Simulation summary

1. K5CuSb2 (R-3m), start: r²SCAN: GW (G₀W₀@r²SCAN) theoretical band gap E_g 1.85 eV